Calculated properties

| Crystal | Space group | Theory | Mean bond length at the Ni site for 8-fold coordination [Å] |
|---|---|---|---|
| triclinic Sc10CoNi | P-1 | r2SCAN | 2.737 |
| orthorhombic Ti12Mo2FeNi | Cmmm | r2SCAN | 2.669 |
| orthorhombic CaNi3PdGa6 | Amm2 | r2SCAN | 2.502 |
| orthorhombic Co4NiAl3 | Cmmm | PBEsol | 2.429 |
| orthorhombic Fe4NiAl3 | Cmmm | PBEsol | 2.416 |
| triclinic Fe10CoNi | P-1 | r2SCAN | 2.467 |